Simulation summary

## 4H-silicon carbide, Al dopant on a Si site paired with a missing Si atom, hexagonal and quasi-cubic Si sites, net spin 1 μB at charge 0 and 2 μB at charge -1, metastable configuration at charge 0
DD-r2SCAN results
remark: the same atoms are lower as another defect; may be a broken-symmetry spin state; the spin is unsure; the pair isn't bound at some charges
(0/-) acceptor level above the valence band: 0.62 eV
(0/-) acceptor level below the conduction band: 2.88 eV

## cubic indium oxide, Se dopant on an O site, net magnetization 1 μB (q = +5), 0 μB (q = +4)
HISS results
remark: it has rearranged away from the named sites; one charge is never the lowest (negative U); an unsure charge correction; the host itself traps this carrier about as well; this method missed its lab check
(5+/4+) transition level above the valence band: 0.55 eV
(5+/4+) transition level below the conduction band: 2.99 eV

## anatase titanium dioxide, Cu dopant on a Ti site, net magnetization 2 μB (q = -1), 1 μB (q = -2)
HISS results
remark: this method missed its lab check
(-/2-) double acceptor level above the valence band: 1.91 eV
(-/2-) double acceptor level below the conduction band: 2.56 eV

## ordered Mg$_{0.5}$Zn$_{0.5}$Se (P-4m2), Ru dopant on a Mg site, ordered alloy
DD-RSH-CAM results
remark: less sure for a partly filled d or f shell
(2+/+) double donor level above the valence band: 0.53 eV
(2+/+) double donor level below the conduction band: 3.22 eV
(+/0) donor level above the valence band: 1.06 eV
(+/0) donor level below the conduction band: 2.69 eV
(0/-) acceptor level above the valence band: 2.81 eV
(0/-) acceptor level below the conduction band: 0.94 eV

## monoclinic zirconia, Ge dopant on a Zr site paired with a Si dopant on a Zr site, energetically preferred configuration in each charge state
DD-r2SCAN results
remark: its two charges lie on unlike sites or axes; not checked against measurements
(0/2-) transition level above the valence band: 4.28 eV
dε(0/-2)/dP, referenced to the VBM: 61 meV/GPa
d[E$_C$ − ε(0/-2)]/dP: -59 meV/GPa

## rhombohedral barium titanate, Ag dopant on a Ti site
G₀W₀@r2SCAN + r2SCAN relaxation energies results
remark: less sure for a partly filled d or f shell; the host's gap is unsure; not converged with the cell's size; not checked against measurements
(2-/3-) triple acceptor level above the valence band: 2.09 eV

## Ni on P's site in free-standing monolayer phosphorene
dielectric-dependent range-separated hybrid r2SCAN results
remark: depends on the cell's size; such values missed their lab check
(+/0) donor level above the valence band: 0.00 eV
(+/0) donor level below the conduction band: 2.16 eV
ε(+1/0) vs. vacuum: -5.76 eV

## ordered Hf$_{0.5}$Zr$_{0.5}$O$_2$ (P2$_1$), Sr dopant on a Zr site, ordered alloy
DD-RSH-CAM results
(0/2-) transition level above the valence band: 1.83 eV
(0/2-) transition level below the conduction band: 4.89 eV

## substitutional Si on the S site in freestanding 1T-ZrS$_2$ monolayer
rev-vdW-DF2 results
remark: a shallow level, mostly set by the cell's size; depends on the cell's size; such values missed their lab check
(2+/+) double donor level above the valence band: 0.65 eV
(2+/+) double donor level below the conduction band: 0.49 eV
ε(+2/+1) vs. vacuum: -5.95 eV

## hexagonal lanthanum oxide (P-3m1), Si dopant on a La site, net magnetization 0 μB (q = +1), 1 μB (q = 0)
r2SCAN meta-GGA results
remark: one charge is never the lowest (negative U); depends on the cell's size; this method missed its lab check
(+/0) donor level above the valence band: 3.96 eV
(+/0) donor level below the conduction band: 0.26 eV

## 2H-molybdenum ditelluride, Rh dopant on a Mo site
G₀W₀@r2SCAN + r2SCAN+rVV10 relaxation energies results
remark: less sure for a partly filled d or f shell; not converged with the cell's size; not checked against measurements
(+/0) donor level above the valence band: 0.38 eV

## an extra Ni atom in amorphous MgAl2O4, mean over cells' lowest sites
PBEsol on r2SCAN geometries results
remark: not checked against measurements; a learned potential made the glass; inside a band
(0/-) acceptor level above the valence band: 3.73 eV

## monoclinic arsenic telluride, Co interstitial
G₀W₀@r2SCAN + r2SCAN+rVV10 relaxation energies results
remark: a lower state may be missing; spin-orbit coupling matters here, and is left out; less sure for a partly filled d or f shell; not converged with the cell's size; not checked against measurements
(0/-) acceptor level above the valence band: 0.51 eV

## sinoite (disilicon dinitride oxide), Fe dopant on a Si site, net magnetization 3 μB (q = +1), 4 μB (q = 0)
HSE06 hybrid DFT results
remark: the spin is unsure
(+/0) donor level above the valence band: 0.18 eV
(+/0) donor level below the conduction band: 6.42 eV

## GaN (gallium nitride), Ca dopant on a Ga site paired with a missing Ga atom, net magnetization 2 μB (q = -2), 1 μB (q = -3)
DD-r2SCAN results
remark: one charge is never the lowest (negative U); the pair isn't bound at some charges
(2-/3-) triple acceptor level above the valence band: 2.34 eV
(2-/3-) triple acceptor level below the conduction band: 1.35 eV

## Si (silicon), substitutional Sb paired with a N interstitial, energetically preferred configuration in each charge state
r2SCAN meta-GGA results
remark: one charge would lose its carrier to a band
(2+/+) double donor level above the valence band: -0.08 eV
dε(+2/+1)/dP, referenced to the VBM: -10 meV/GPa
d[E$_C$ − ε(+2/+1)]/dP: -8 meV/GPa

## GaP (gallium phosphide), P self-interstitial, N↑ − N↓ equivalent to 0 μB at q = +1 and 1 μB at q = 0, higher-lying local minimum at q = 0
DD-r2SCAN results
(+/0) donor level above the valence band: 1.64 eV
(+/0) donor level below the conduction band: 0.71 eV

## tetragonal germanium dioxide, Mn interstitial
DD-RSH-CAM results
remark: a lower state may be missing; less sure for a partly filled d or f shell; an unsure finite-size correction; a charge may not be stable; the host's gap may be too wide; this method missed its lab check
(5+/4+) transition level above the valence band: 0.59 eV
(5+/4+) transition level below the conduction band: 4.60 eV

## beta-gallium oxide (C2/m), Pb dopant on a Ga site, Ga sublattice position coordinated by 6 O atoms, mean separation 2.00 Å, total spin magnetization 1 μB (charge state 0), 0 μB (charge state -1)
r2SCAN meta-GGA results
remark: one charge is never the lowest (negative U); this method missed its lab check
(0/-) acceptor level above the valence band: 2.50 eV
(0/-) acceptor level below the conduction band: 0.52 eV

## zircon-type ZrSiO$_4$, Ge dopant on a Zr site
r2SCAN with HSE06 band edges results
remark: the host's gap may be too narrow
(0/2-) transition level above the valence band: 3.87 eV
(0/2-) transition level below the conduction band: 2.58 eV

## hafnon (hafnium silicate), Co dopant on a Hf site, net magnetization 5 μB (q = 0), 4 μB (q = -1)
DD-r2SCAN results
(0/-) acceptor level above the valence band: 1.62 eV
(0/-) acceptor level below the conduction band: 6.96 eV

## (Y_MoV_Se) pair in suspended monolayer 2H-MoSe$_2$
HSE06 hybrid DFT results
remark: such values missed their lab check
(+/0) donor level above the valence band: -0.01 eV
(+/0) donor level below the conduction band: 1.99 eV
ε(+1/0) vs. vacuum: -5.74 eV
(0/-) acceptor level above the valence band: 0.88 eV
(0/-) acceptor level below the conduction band: 1.10 eV
ε(0/-1) vs. vacuum: -4.84 eV

## OH on Se's site in free-standing monolayer SnSe (puckered)
r2SCAN+rVV10 + spin-orbit coupling results
remark: one charge is never the lowest in HSE06 (negative U); such values missed their lab check
(+/0) donor level above the valence band: 0.93 eV
(+/0) donor level below the conduction band: 0.37 eV
ε(+1/0) vs. vacuum: -3.71 eV
(0/-) acceptor level above the valence band: 0.78 eV
(0/-) acceptor level below the conduction band: 0.52 eV
ε(0/-1) vs. vacuum: -3.86 eV

## Ga7AlAs8 (F-43m), Ir on Al's site, an ordered alloy
r2SCAN with HSE06 band edges results
remark: spin-orbit coupling matters here, and is left out; less sure for a partly filled d or f shell; a charge may not be stable; a lower state may be missing
(2+/+) double donor level above the valence band: 0.15 eV
(2+/+) double donor level below the conduction band: 1.34 eV